Calculated properties

Calculations on gaseous AlMe(dmae) (name: (2-dimethylaminoethoxo)(methyl)aluminium) with binary-encounter-Bethe (BEB) theory on G0W0 levels//ωB97X-D3(BJ) (remark: not checked against measurements) yield a total electron-impact ionization cross section at 8 eV of 0.484 Å², a total electron-impact ionization cross section at 10 eV of 1.04 Å², a total electron-impact ionization cross section at 12 eV of 1.99 Å², a total electron-impact ionization cross section at 15 eV of 4.07 Å², a total electron-impact ionization cross section at 20 eV of 8.71 Å² and a total electron-impact ionization cross section at 30 eV of 15.5 Å².

Calculations on gaseous MoCl2(PMe3) (name: dichloro(trimethylphosphine)molybdenum) with binary-encounter-Bethe (BEB) theory on G0W0 levels//ωB97X-D3(BJ) (remark: not checked against measurements) yield a total electron-impact ionization cross section at 8 eV of 0.0879 Å², a total electron-impact ionization cross section at 10 eV of 0.724 Å², a total electron-impact ionization cross section at 12 eV of 2.33 Å², a total electron-impact ionization cross section at 15 eV of 5.99 Å², a total electron-impact ionization cross section at 20 eV of 12.3 Å² and a total electron-impact ionization cross section at 30 eV of 20.5 Å².

Calculations on gaseous W(CO)5(NH3) (name: amminepentacarbonyltungsten) with binary-encounter-Bethe (BEB) theory on G0W0 levels//ωB97X-D3(BJ) (remark: not checked against measurements) yield a total electron-impact ionization cross section at 8 eV of 0.300 Å², a total electron-impact ionization cross section at 10 eV of 1.60 Å², a total electron-impact ionization cross section at 12 eV of 2.77 Å², a total electron-impact ionization cross section at 15 eV of 4.47 Å², a total electron-impact ionization cross section at 20 eV of 9.26 Å² and a total electron-impact ionization cross section at 30 eV of 16.8 Å².

Calculations on gaseous IrCp(CO)(PH3) (name: carbonyl(cyclopentadienyl)(phosphine)iridium) with binary-encounter-Bethe (BEB) theory on G0W0 levels//ωB97X-D3(BJ) (remark: not checked against measurements) yield a total electron-impact ionization cross section at 8 eV of 0.365 Å², a total electron-impact ionization cross section at 10 eV of 1.63 Å², a total electron-impact ionization cross section at 12 eV of 3.41 Å², a total electron-impact ionization cross section at 15 eV of 6.48 Å², a total electron-impact ionization cross section at 20 eV of 12.4 Å² and a total electron-impact ionization cross section at 30 eV of 20.7 Å².

With binary-encounter-Bethe (BEB) theory on G0W0 levels//ωB97X-D3(BJ), we obtain for gaseous Rh(CO)(N2) (name: carbonyl(dinitrogen)rhodium) (remark: not checked against measurements) a total electron-impact ionization cross section at 8 eV of 0.0602 Å², a total electron-impact ionization cross section at 10 eV of 0.684 Å², a total electron-impact ionization cross section at 12 eV of 1.70 Å², a total electron-impact ionization cross section at 15 eV of 3.02 Å², a total electron-impact ionization cross section at 20 eV of 5.34 Å² and a total electron-impact ionization cross section at 30 eV of 8.98 Å².

Calculations on gaseous W(NH3) (name: amminetungsten) with binary-encounter-Bethe (BEB) theory on G0W0 levels//ωB97X-D3(BJ) (remark: not checked against measurements) yield a total electron-impact ionization cross section at 8 eV of 2.10 Å², a total electron-impact ionization cross section at 10 eV of 4.29 Å², a total electron-impact ionization cross section at 12 eV of 6.02 Å², a total electron-impact ionization cross section at 15 eV of 7.91 Å², a total electron-impact ionization cross section at 20 eV of 10.1 Å² and a total electron-impact ionization cross section at 30 eV of 12.3 Å².

Calculations on gaseous ZrCl(OH) (name: chloro(hydroxo)zirconium) with binary-encounter-Bethe (BEB) theory on G0W0 levels//ωB97X-D3(BJ) (remark: not checked against measurements; a ground state's spin is unsure) yield a total electron-impact ionization cross section at 8 eV of 0.293 Å², a total electron-impact ionization cross section at 10 eV of 0.962 Å², a total electron-impact ionization cross section at 12 eV of 1.64 Å², a total electron-impact ionization cross section at 15 eV of 3.48 Å², a total electron-impact ionization cross section at 20 eV of 6.00 Å² and a total electron-impact ionization cross section at 30 eV of 8.95 Å².

With binary-encounter-Bethe (BEB) theory on G0W0 levels//ωB97X-D3(BJ), we obtain for gaseous Ru(CO)2(CNMe) (name: dicarbonyl(methyl isocyanide)ruthenium) (remark: not checked against measurements) a total electron-impact ionization cross section at 8 eV of 0.551 Å², a total electron-impact ionization cross section at 10 eV of 1.85 Å², a total electron-impact ionization cross section at 12 eV of 3.10 Å², a total electron-impact ionization cross section at 15 eV of 5.01 Å², a total electron-impact ionization cross section at 20 eV of 9.05 Å² and a total electron-impact ionization cross section at 30 eV of 14.9 Å².

Calculations on gaseous CrCp(CO)(NO) (name: carbonyl(cyclopentadienyl)(nitrosyl)chromium) with binary-encounter-Bethe (BEB) theory on G0W0 levels//ωB97X-D3(BJ) (remark: not checked against measurements; spin-contaminated) yield a total electron-impact ionization cross section at 8 eV of 0.0620 Å², a total electron-impact ionization cross section at 10 eV of 0.738 Å², a total electron-impact ionization cross section at 12 eV of 1.82 Å², a total electron-impact ionization cross section at 15 eV of 3.64 Å², a total electron-impact ionization cross section at 20 eV of 7.81 Å² and a total electron-impact ionization cross section at 30 eV of 14.5 Å².

With binary-encounter-Bethe (BEB) theory on G0W0 levels//ωB97X-D3(BJ), we obtain for gaseous W(C2Me2)(CO)4 (name: (2-butyne)tetracarbonyltungsten) (remark: not checked against measurements) a total electron-impact ionization cross section at 8 eV of 0.130 Å², a total electron-impact ionization cross section at 10 eV of 1.06 Å², a total electron-impact ionization cross section at 12 eV of 2.48 Å², a total electron-impact ionization cross section at 15 eV of 4.57 Å², a total electron-impact ionization cross section at 20 eV of 10.4 Å² and a total electron-impact ionization cross section at 30 eV of 19.2 Å².

With binary-encounter-Bethe (BEB) theory on G0W0 levels//ωB97X-D3(BJ), we obtain for gaseous Ru(CO)3(NCMe) (name: (acetonitrile)tricarbonylruthenium) (remark: not checked against measurements) a total electron-impact ionization cross section at 8 eV of 0.273 Å², a total electron-impact ionization cross section at 10 eV of 1.44 Å², a total electron-impact ionization cross section at 12 eV of 2.63 Å², a total electron-impact ionization cross section at 15 eV of 4.34 Å², a total electron-impact ionization cross section at 20 eV of 8.79 Å² and a total electron-impact ionization cross section at 30 eV of 15.6 Å².

With binary-encounter-Bethe (BEB) theory on G0W0 levels//ωB97X-D3(BJ), we obtain for gaseous MoCpBr2 (name: dibromo(cyclopentadienyl)molybdenum) (remark: not checked against measurements) a total electron-impact ionization cross section at 8 eV of 0.0409 Å², a total electron-impact ionization cross section at 10 eV of 0.618 Å², a total electron-impact ionization cross section at 12 eV of 2.76 Å², a total electron-impact ionization cross section at 15 eV of 6.64 Å², a total electron-impact ionization cross section at 20 eV of 12.6 Å² and a total electron-impact ionization cross section at 30 eV of 20.2 Å².